## MoSiC2 (P6_3mc, hexagonal)
PBE results
density of electronic states g(E) within roughly 0.2 eV on either side of the Fermi level: 0.446 states/eV per atom
polycrystalline shear modulus in the Voigt-Reuss-Hill approximation: 84.79 GPa
E_VRH: 224.1 GPa
elastic stiffness constant C11: 344.9 GPa
elastic stiffness constant C12: 140.6 GPa
elastic stiffness constant C13: 124.2 GPa

## TiNbAlC(10-10) slab (P-3m1, trigonal), film thickness 13.3 Å
PBEsol results
density of electronic states g(E) within roughly 0.2 eV on either side of the Fermi level: 0.563 states/eV per atom

## LaC2, (110)-oriented film, roughly 14 Å in thickness, outermost La sites occupied by Y
PBE results
density of electronic states g(E) within roughly 0.2 eV on either side of the Fermi level: 0.324 states/eV per atom

## Ni2Si (Pnma), (100) surface, 9.8 Å film
PBEsol results
density of electronic states g(E) within roughly 0.2 eV on either side of the Fermi level: 0.481 states/eV per atom

## PtNiGe2 (Pmn2_1, orthorhombic)
WC results
density of electronic states g(E) within roughly 0.2 eV on either side of the Fermi level: 0.299 states/eV per atom

## PdAu2, (001)-oriented film, thickness: approx. 12 Å
PBE results
density of electronic states g(E) within roughly 0.2 eV on either side of the Fermi level: 0.432 states/eV per atom

## HfC, (001)-oriented film, roughly 12 Å in thickness, outermost Hf sites occupied by Nb
r2SCAN results
density of electronic states g(E) within roughly 0.2 eV on either side of the Fermi level: 0.162 states/eV per atom

## Cu3Au-type MnNi3(111) slab, film thickness 8.2 Å
LDA results
density of electronic states g(E) within roughly 0.2 eV on either side of the Fermi level: 1.073 states/eV per atom
spin polarisation in the vicinity of the Fermi level: -39.97 %
largest on-site spin moment: 3.914 Bohr magnetons